Computed values

polar orthorhombic HfO2(111) thin film (space group Pca2_1) with rhodium (111) top and bottom electrodes shorted together, MFM stack with abrupt interfaces, single-domain FE of 6 cation layers, FCC rhodium strained to the FE lattice, P counted from nonpolar cubic fluorite by r²SCAN+rVV10 (remark: not checked against measurements) → out-of-plane electric field in the film (negative if it opposes the polarization) 0.7 MV/cm
Sn-substituted Ruddlesden-Popper Sr2TiO4 (1 Sn on Ti sites per 4 f.u.), cell and ions fully relaxed at 0 GPa, P4/m, Ruddlesden-Popper prototype axes ordered a ≤ b by LDA (remark: the same calculation in PBEsol on the r2SCAN+rVV10 structure missed its lab check) → optical permittivity along a 4.74, optical permittivity along b 4.74, optical permittivity along c 4.62
HfO2 on (001)-oriented Si, mean line of the regular Si atoms inside the Si in a stack by HSE06 ΔSCF (remark: one small model of the interface) → core-level Si 2p binding energy (from the valence band maximum of Si, calibrated to one measured line) 99.17 eV
bare C54-TiSi2(001), Si atom (bonded to H and 3 C) of intact adsorbed SiHMe3, coverage 0.64 per nm² by PBEsol ΔSCF on r²SCAN+rVV10 geometries (remark: its lab check passed, but had no case like this; the thin slab distorts; the surface is metastable, as it has a lower form; at best metastable, as a reacted form is lower) → core-level Si 2p3/2 binding energy (from the Fermi level, calibrated to one measured line) 101.20 eV, core-level Si 2p3/2 binding-energy shift (relative to the substrate's own line) 2.04 eV
polar orthorhombic (Pca21) HfO2 with Nd on 18.8% of the cation sites and compensating vacancies on 4.69% of the O sites, stress-free, one quasi-random Hf26Nd6O61 cell, single domain, axis 1 the long one and 3 along the polarization as counted from fluorite by LDA (remark: not checked against measurements; the polar phase is strongly distorted) → piezoelectric constant e33 -0.83 C/m², piezoelectric constant e31 -0.57 C/m², piezoelectric constant e32 -0.49 C/m², piezoelectric constant e15 0.15 C/m², piezoelectric constant e24 0.50 C/m²
the reaction Rh(EtCp)* + H* → Rh* + EtCpH* on Rh(111), EtCpH: 1-ethylcyclopentadiene by optB88-vdW//rev-vdW-DF2 (remark: this method puts whole depositions too far uphill) → reaction energy (each species adsorbed separately) 0.78 eV
zincblende indium arsenide (space group F-43m, cubic), Be_In, 1E20 defects/cc, defect charge -1, free-carrier scattering off by HSE06 (partly with r²SCAN force constants) + T-matrix and Boltzmann transport (remark: the same calculation in r2SCAN missed its lab check on dopants that give free carriers) → lattice thermal conductivity at 300 K (with only the defect's mass change) 21.1 W/(m K)
single Ru adatom at an A step (square microfacet) of Ru(0001) whose edge carries Bi in every third site by PBEsol (remark: the adatom is metastable, as it's lower once it enters or rearranges the surface; functionals disagree on its spin; the added element's arrangement is assumed) → distance to the nearest Ru atom (at the step's foot) 2.45 Å, Bader charge (at the step's foot) -0.03 e, magnitude of its Hirshfeld spin moment (at the step's foot) 0.00 μB